Calculated properties

(110) Mo4Rh5Zn surface [No. 123], thickness t = 5.8 Å; DFT (PBEsol); density of states within about 0.2 eV of the Fermi energy 1.059 states/eV per atom